1. Ag3Ga2AlSe6 [I-4, No. 82]: r²SCAN hole polaron mass 0.57 m_e
2. silicon, substitutional Cl impurity (ClSi): DD-RSH-CAM transition level above valence band (+2/+1) 0.16 eV, transition level below conduction band (+2/+1) 0.92 eV, transition level above valence band (+1/0) 0.76 eV, transition level below conduction band (+1/0) 0.32 eV
3. VCo5Pt6 [Immm, No. 71]: r2SCAN+SOC orbital moments (spins along a, V) 0.007 μB
4. BaHgGeS4 [Ama2]: r2SCAN+rVV10 quadrupole coupling size (Hg) 271 MHz, highest NQR line (Hg) 141 MHz
5. HfVSe4 [C2/m, No. 12]: r2SCAN+SOC orbital moments (spins along [0.33 0 1], Hf) -0.008 μB, orbital moments (spins along [0.33 0 1], V) -0.031 μB
6. CsAu2F7 [C2/c]: r²SCAN quadrupole coupling size (Au) 327 MHz, highest NQR line (Au) 177 MHz
7. SrTaAsO6 [P312, No. 149]: r²SCAN rms displacement at 298 K (O, c) 0.092 Å, rms displacement at 298 K (O, perpendicular to c) 0.084 Å
8. PdPt3 [I4/mmm, No. 139]: r2SCAN+SOC orbital moments (spins along c, Pd) -0.012 μB, orbital moments (spins along [110], Pd) -0.024 μB
9. barium zirconate [I4/mcm, No. 140], antisite Ba on the Zr sublattice (BaZr), in the growth regime where the defect forms most readily: r2SCAN with HSE06 band edges formation energy with Fermi level in mid gap 2.55 eV
10. Ba3AlSb3 [Cmce, No. 64], electrons as charge carriers: HSE06+SOC highest power factor over relaxation time (300 K) 4.2 ×10¹⁰ W/(m K² s), highest power factor over relaxation time (600 K) 12 ×10¹⁰ W/(m K² s), highest power factor over relaxation time (900 K) 20 ×10¹⁰ W/(m K² s)
11. Sc11Nb3O24 [P1], interstitial Sc: r2SCAN with HSE06 band edges (remark: further charges may be stable) transition level below conduction band (+3/+2) 0.95 eV, transition level below conduction band (+2/+1) 0.30 eV
12. Mn3Ir [P4/mmm, No. 123], iridium-193 Mössbauer spectra: r²SCAN quadrupole splitting (Ir) -0.52 mm/s, field gradient Vzz (Ir) -3.37 ×10²¹ V/m², field gradient's asymmetry (Ir) 0.00
13. Cs2PbUS4 [P2/m, No. 10]: r2SCAN+rVV10 calculated band gap with spin-orbit coupling 0.51 eV
14. stephanite (Ag5SbS4), based on the r2SCAN crystal structure: G0W0 and the Wannier-Mott model, for the lowest exciton, which may be dark or indirect (remark: with the binding by the Wannier–Mott model) calculated optical gap 1.57 eV; vs experimental value: band gap = 1.6 eV (stephanite)
15. ZrFeRhGa [F-43m]: r²SCAN states at Fermi level 0.39 per eV per atom, unenhanced Sommerfeld coefficient 3.72 mJ/(mol K²)
16. AgAu4Zn2 [I4/mmm, No. 139]: r²SCAN field gradient Vzz (Au) 19.5 ×10²¹ V/m², field gradient's asymmetry (Au) 0.62, quadrupole coupling size (Au) 258 MHz, highest NQR line (Au) 137 MHz
17. Cs2LiCuCl6 [I4/mmm, No. 139]: r2SCAN+rVV10 shifted to the HSE06 gap direct absorption at 589 nm 47 per μm
18. CuAuZn3 [Cmcm, No. 63]: r²SCAN field gradient Vzz (Au) 3.50 ×10²¹ V/m², field gradient's asymmetry (Au) 0.05
19. cadmium oxide [R3m, No. 160], hole carriers: HSE06+SOC highest power factor over relaxation time (300 K) 12 ×10¹⁰ W/(m K² s), highest power factor over relaxation time (600 K) 34 ×10¹⁰ W/(m K² s), highest power factor over relaxation time (900 K) 56 ×10¹⁰ W/(m K² s)
20. La3YO6 [R-3, No. 148]: GW (G₀W₀@r2SCAN) calculated least direct gap 5.78 eV, calculated band gap with spin-orbit coupling 5.77 eV, calculated least direct gap with spin-orbit coupling 5.77 eV
21. hafnium diphosphide [Pnma, No. 62], electrons as charge carriers: r2SCAN+SOC (remark: The undoped crystal's own electrons and holes change the coefficient by 10 μV/K or more up to 10²¹ per cm³ at 300 K, up to 10²¹ at 600 K and up to 10²¹ at 900 K, and the second set's often at heavier doping and lower temperature too. Those values, of which some even have their sign reversed, hang on the overlap, and on giving electrons and holes the same relaxation time. r2SCAN can close a real gap. HSE06 gives these bands no gap) Seebeck coefficient at 600 K (doping 1e+20 per cm³) -3 μV/K
22. La6WO12 [R-3, No. 148], vacant W site (VW): r2SCAN with HSE06 band edges transition level above valence band (+4/+3) 0.11 eV
23. Ta5VMn4 [P4/mmm, No. 123]: r2SCAN+SOC orbital moments (spins along c, V) -0.070 μB, orbital moments (spins along a, V) -0.058 μB
24. La3Mo4O16F [P-1, No. 2], Nb incorporated on the Mo sublattice (NbMo), most favourable growth environment for this defect, position 2i, (x, y, z) = (0.31, 0.09, 0.01): r2SCAN with HSE06 band edges (remark: further charges may be stable) formation energy with Fermi level in mid gap 1.12 eV
25. K2CrNpSe4 [P2/m, No. 10]: HSE06 calculated least direct gap 0.45 eV
26. Ca2Ge7O16 [P-4b2, No. 117], Ge self-interstitial (Ge_{i}), in the growth regime where the defect forms most readily: r2SCAN with HSE06 band edges (remark: further charges may be stable) formation energy with Fermi level in mid gap 0.63 eV
27. CrCo2Ni6 [Fmmm, No. 69]: r2SCAN+SOC magnetic anisotropy constant 1.06 MJ/m³, magnetic anisotropy energy 0.071 meV per magnetic atom, magnetic anisotropy field 5.8 T, magnetic hardness parameter 2.49, bound on the energy product 43 kJ/m³
28. K5UO6 [C2/m, No. 12]: r²SCAN hole mass (at 6° from the normal to the ab plane) 22 m_e, hole mass (along b) 28 m_e
29. SrLa2F8 [Cm, No. 8], electrons as charge carriers: HSE06+SOC highest power factor over relaxation time (300 K) 3.7 ×10¹⁰ W/(m K² s), highest power factor over relaxation time (600 K) 9.5 ×10¹⁰ W/(m K² s), highest power factor over relaxation time (900 K) 15 ×10¹⁰ W/(m K² s)
30. Ag(111)/NaCl(001): r2SCAN+rVV10 spacing 3.07 Å
31. Ca6PdGe2 [P-62m, No. 189]: r²SCAN quadrupole coupling size (Ge) 11.7 MHz, highest NQR line (Ge) 1.95 MHz
32. Np2OF8 [Immm, No. 71]: r2SCAN+rVV10 electrons per atom (filled shells, Np 6d) 1.2, band centre from the valence band top (filled shells, Np 6d) -4.83 eV, electrons per atom (filled shells, Np 5f) 3.5, band centre from the valence band top (filled shells, Np 5f) -1.83 eV, electrons per atom (filled shells, O 2p) 4.4, band centre from the valence band top (filled shells, O 2p) -2.99 eV